Calculated properties

YFeSi (P4/nmm) | DFT-r2SCAN | total magnetic moment per atom: 1.00 μB/atom
β-PbF₂ | r²SCAN+rVV10 | total magnetic moment per atom: 0.00 μB/atom
AlTaO4 (Pbcn) | r²SCAN+rVV10 | total magnetic moment per atom: 0.00 μB/atom
double perovskite Ca₃TeO₆ | DFT-HSE06 | total magnetic moment per atom: 0.00 μB/atom
Sr₁₁Sb₁₀ (Immm) | DFT-r2SCAN | total magnetic moment per atom: 0.00 μB/atom
In₁₅IrSe₁₆S₈ (Cm) | r²SCAN+rVV10 | total magnetic moment per atom: 0.00 μB/atom
HfRhGe (P-62m) | DFT-r2SCAN | total magnetic moment per atom: 0.00 μB/atom
Nb₃S₅ (P1) | r²SCAN+rVV10 | total magnetic moment per atom: 0.00 μB/atom
LuY₃Bi₈Ta₄O₂₈ (P2/m) | r²SCANh | total magnetic moment per atom: 0.00 μB/atom
Sc4C2As (R-3m) | DFT-r2SCAN (remark: the magnetic order is undecided) | total magnetic moment per atom: 0.08 μB/atom
Tb₃InS (Pnma) | r²SCAN+rVV10 (remark: 4f moments left out) | total magnetic moment per atom: 0.00 μB/atom
SrRhBi (Pnma) | DFT-r2SCAN | total magnetic moment per atom: 0.00 μB/atom
Fe₃BO₆ (Pnma) | r²SCAN+U | total magnetic moment per atom: 0.00 μB/atom
Gd₂Ni₂Zn (Immm) | DFT-r2SCAN | total magnetic moment per atom: 0.00 μB/atom
MoGeSi (P4/nmm) | DFT-r2SCAN | total magnetic moment per atom: 0.00 μB/atom
Ca₂₃CrHf₄O₃₂ (P2/m) | r²SCAN0 (remark: the magnetic order is undecided) | total magnetic moment per atom: 0.07 μB/atom